r2SCAN+rVV10 gives Sr₂BiGaS₅ (space group Cmc2₁, No. 36) (remark: without LO-TO splitting) a highest zone-center phonon of 392 cm-1.
r2SCAN with spin–orbit coupling gives TlSe-type InTe (remark: The undoped crystal's own electrons and holes change the coefficient by 10 μV/K or more up to 10¹⁹ per cm³ at 300 K, up to 10²⁰ at 600 K and up to 10²⁰ at 900 K, and the second set's often at heavier doping and lower temperature too. Those values, of which some even have their sign reversed, hang on the overlap, and on giving electrons and holes the same relaxation time. r2SCAN can close a real gap. HSE06 gives these bands a gap of 0.15 eV) a undoped carriers of each sign (300 K) of 1.2e+19 per cm³, a undoped carriers of each sign (600 K) of 2.8e+19 per cm³ and a undoped carriers of each sign (900 K) of 5.2e+19 per cm³.
r2SCAN+rVV10 gives Sc₂Te₃ (space group Immm, No. 71) (absolute temperature 300 K) a lattice thermal conductivity of 5.3 W/(m K), an isotopically pure lattice thermal conductivity of 5.4 W/(m K), a lattice thermal conductivity in 100 nm grains of 3.3 W/(m K), a lattice thermal diffusivity of 4.0 mm²/s, an isochoric heat capacity of 1.33 MJ/(m³ K) and a heat capacity weighted anharmonic linewidth percent of frequency of 2.0.
r2SCAN and r2SCAN+rVV10 gives rock salt CaPo an electronic permittivity of 6.84, an ionic permittivity of 5.41, a refractive index of 2.62, a birefringence of 0.000, a reflectance below the gap of 0.200 and an electronic polarisability of 10.8 Å³ per formula unit.
r2SCAN+rVV10 gives BaAu₂SnSeS₃ (space group P1, No. 1) an energy above hull of 32 meV/atom, a cohesive energy of 4.00 eV/atom, a density of 6.42 g/cm³ and a formation energy with spin-orbit coupling of -0.836 eV/atom.
HSE06 with spin–orbit coupling gives holes in BaNiO3-type BaTiSe₃ a Seebeck coefficient at 300 K (doping 1e+18 per cm³) of -55 μV/K, a Seebeck coefficient at 300 K (doping 1e+19 per cm³) of -30 μV/K, a Seebeck coefficient at 300 K (doping 1e+20 per cm³) of 106 μV/K and a Seebeck coefficient at 300 K (doping 1e+21 per cm³) of 46 μV/K.
HSE06 with spin–orbit coupling gives electrons in tetragonal TlSe a Seebeck coefficient at 600 K (doping 1e+18 per cm³) of -432 μV/K, a Seebeck coefficient at 600 K (doping 1e+19 per cm³) of -323 μV/K, a Seebeck coefficient at 600 K (doping 1e+20 per cm³) of -150 μV/K and a Seebeck coefficient at 600 K (doping 1e+21 per cm³) of -68 μV/K.
HSE06 with spin–orbit coupling predicts that holes in BaGeN₂ (space group Cmce, No. 64) has a highest power factor over relaxation time (300 K) of 8.4 ×10¹⁰ W/(m K² s), a highest power factor over relaxation time (600 K) of 32 ×10¹⁰ W/(m K² s) and a highest power factor over relaxation time (900 K) of 51 ×10¹⁰ W/(m K² s).
r²SCAN predicts that LaNi₂Si (space group R-3m, No. 166) has a resistivity at 300 K (a) of 12 μΩ cm and a resistivity at 300 K (c) of 48 μΩ cm.
r²SCAN predicts that Sc3AlO6 (space group Cmc21) (at 300 K) has a cubic forces at classical thermal displacements percent of harmonic of 14, a four phonon percent of heat carrying phonons scattering of 7 and a tunnelling percent of conductivity of 17.
r²SCAN predicts that LaAgW₂O₈ (space group P-1, No. 2) has an electronic permittivity of 4.60, a refractive index of 2.14, a birefringence of 0.197, a reflectance below the gap of 0.132, an electronic polarisability of 21.6 Å³ per formula unit and a highest polar longitudinal frequency of 917 cm-1.
r²SCAN gives LaNi₂In₂ (space group C2/m, No. 12) a resistivity rise at 300 K of 0.35 % per K, a resistivity at 77 K of 4.9 μΩ cm, a resistivity of 8nm wire along best of three axes at 300 K of 34 μΩ cm, a current weighted mean free path at 300 K of 6.4 nm, a Drude lifetime at 300 K of 12 fs and an electronic thermal conductivity by Wiedemann Franz at 300 K of 29 W/(m K).
r²SCAN gives L12 Mg3In (space group Pm-3m) a superconducting temperature at other mu star (0.10) of 0.36 K and a superconducting temperature at other mu star (0.16) of 0.00 K.
r2SCAN+U predicts that Ba2Fe3O8 (space group P-1) has an isochoric specific heat at 298 K of 0.448 J/(g K).
HSE06 with spin–orbit coupling predicts that holes in Sr2Nb2O7 (space group C2/m) has a highest power factor over relaxation time (300 K) of 8.8 ×10¹⁰ W/(m K² s), a highest power factor over relaxation time (600 K) of 18 ×10¹⁰ W/(m K² s) and a highest power factor over relaxation time (900 K) of 23 ×10¹⁰ W/(m K² s).
r²SCAN gives Sr3BiRhO6 (space group R-3c) a rms displacement along one axis at 0 K (Sr) of 0.039 Å, a rms displacement along one axis at 0 K (Bi) of 0.030 Å, a rms displacement along one axis at 0 K (Rh) of 0.030 Å and a rms displacement along one axis at 0 K (O) of 0.059 Å.
HSE gives BaSrAg₂As₂ (space group P-3m1, No. 164) an electronic permittivity of 11.4, a refractive index of 3.38, a birefringence of 0.686, a reflectance below the gap of 0.296 and an electronic polarisability of 28.7 Å³ per formula unit.
r²SCAN gives Mg₇SiN₆ (space group Ibam, No. 72) a highest mode slope of 8.0 cm-1/GPa, a highest mode Gruneisen parameter of 1.18, a least Gruneisen parameter of modes from 50 cm-1 of 0.2 and a bulk modulus of 128 GPa.
r²SCAN predicts that RuIrO₄ (space group Cmmm, No. 65) has a rms displacement along one axis at 0 K (Ru) of 0.027 Å, a rms displacement along one axis at 0 K (Ir) of 0.023 Å and a rms displacement along one axis at 0 K (O) of 0.048 Å.
HSE06 with spin–orbit coupling predicts that holes in Cs₃(B₁₂H₁₂)Br (space group R-3m, No. 166) has a Seebeck coefficient at 300 K (doping 1e+18 per cm³) of 710 μV/K, a Seebeck coefficient at 300 K (doping 1e+19 per cm³) of 512 μV/K, a Seebeck coefficient at 300 K (doping 1e+20 per cm³) of 314 μV/K and a Seebeck coefficient at 300 K (doping 1e+21 per cm³) of 122 μV/K.
r²SCAN predicts that LiTl₃Mo₂O₈ (space group P6₃mc, No. 186) has a vibrational free energy (50 K) of 55 meV/atom, a vibrational free energy (100 K) of 49 meV/atom, a vibrational free energy (200 K) of 27 meV/atom, a vibrational free energy (298 K) of -3 meV/atom, a vibrational free energy (600 K) of -132 meV/atom and a vibrational free energy (1000 K) of -359 meV/atom.
r²SCAN gives BaPtIrO6 (space group P312) a rms displacement at 298 K (Ba, c) of 0.082 Å, a rms displacement at 298 K (Ba, perpendicular to c) of 0.104 Å, a rms displacement at 298 K (Pt, c) of 0.090 Å, a rms displacement at 298 K (Pt, perpendicular to c) of 0.065 Å, a rms displacement at 298 K (Ir, c) of 0.091 Å and a rms displacement at 298 K (Ir, perpendicular to c) of 0.065 Å.
r2SCAN with spin–orbit coupling predicts that electrons in K₂AgBi (space group Cmcm, No. 63) (remark: The undoped crystal's own electrons and holes change the coefficient by 10 μV/K or more up to 10¹⁸ per cm³ at 900 K, and the second set's often at heavier doping and lower temperature too. Those values hang on the gap, and on giving electrons and holes the same relaxation time. r2SCAN usually makes a gap too narrow. HSE06 gives these bands a gap of 1.12 eV) has a highest power factor over relaxation time (300 K) of 11 ×10¹⁰ W/(m K² s), a highest power factor over relaxation time (600 K) of 32 ×10¹⁰ W/(m K² s) and a highest power factor over relaxation time (900 K) of 55 ×10¹⁰ W/(m K² s).
r²SCAN predicts that ScZr₆N₈ (space group Fm-3m, No. 225) has a nearest neighbours (Sc–N) of 2.19 Å and a nearest neighbours (Zr–N) of 2.27 Å.
r2SCAN+rVV10 gives Bi₂OSe₂ (space group P4/nmm, No. 129) a calculated band gap of 0.96 eV.
r2SCAN and r2SCAN+rVV10 gives CsTbSiS₄ (space group P2₁2₁2₁, No. 19) a refractive indices for light polarised (along a) of 2.162, a refractive indices for light polarised (along b) of 2.121 and a refractive indices for light polarised (along c) of 1.953.
r2SCAN+U gives PrCrO₃ (space group Pnma, No. 62) a mean phonon frequency (Pr) of 138 cm-1, a mean phonon frequency (Cr) of 328 cm-1 and a mean phonon frequency (O) of 429 cm-1.
r²SCAN gives BaRh₂P₂ (space group I4/mmm, No. 139) a plasma energy of 4.3 eV, a root mean square Fermi speed of 0.47 ×10⁶ m/s, a states of both spins at Fermi level of 0.63 per eV per atom, an electron phonon coupling lambda of 0.54, a transport electron phonon coupling of 0.59 and a phonon energy below which half of the transport coupling lies of 18 meV.
r²SCAN predicts that Ag₂PdO₂ (space group Immm, No. 71) (absolute temperature 300 K) has a frequency below which heat is carried in 100 nm grains (50%) of 114 cm-1 and a frequency below which heat is carried in 100 nm grains (90%) of 255 cm-1.
r2SCAN+U and HSE06 gives GaCr(BO₃)₂ (space group R-3, No. 148) an electronic permittivity of 3.70, an ionic permittivity of 5.12, a refractive index of 1.92, a birefringence of 0.101, a reflectance below the gap of 0.100 and an electronic polarisability of 9.75 Å³ per formula unit.
r²SCAN gives SmCo₃Ga₂ (space group P6/mmm, No. 191) a highest phonon frequency of 286 cm-1, a mean phonon frequency of 160 cm-1, a Debye temperature of the mean phonon frequency of 307 K, a widest phonon gap of 0 cm-1, a zero point energy of 29.8 meV/atom and an isochoric specific heat at 298 K of 0.303 J/(g K).
r²SCAN predicts that La₂Mo₃O₁₂ (space group C2/c, No. 15) (absolute temperature 300 K) has a median free path (heat carriers) of 8.8 nm, a median speed (heat carriers) of 2.1 km/s and a median lifetime (heat carriers) of 4.0 ps.